## non-crystalline InGaZnO$_4$ formed by cooling at 3 kelvin per picosecond, O atom (neighbours Ga at 1.88 Å (which has 4 O), Zn at 1.93 Å (4 O), Zn at 2.08 Å (4 O), Zn at 2.11 Å (4 O); 2.5 Å from the defect) at an O vacancy (charge +2; the missing O was bonded to 1 In, 1 Ga and 2 Zn; nearest metals Zn at 2.1 Å, In at 2.2 Å, Zn at 2.3 Å, Ga at 2.6 Å and Ga at 3.6 Å), convolved with a 1 eV broadening function, energies calibrated on the observed peak of ZnO
r2SCAN with a full core hole results
remark: such values missed their lab check; a learned potential made the glass; includes a lasting rearrangement of the glass
oxygen K-edge XAS onset (0.25 Mb cross-section threshold): 532.37 eV
O K-edge absorption centroid position in the 528–548 eV window: 538.82 eV
O K-edge XAS peak position (1st of 3 peaks): 534.2 eV
energy of the 2nd of 3 peaks in the O K-edge XANES: 536.4 eV
O K-edge photoabsorption peak location (no. 3 of 3): 543.0 eV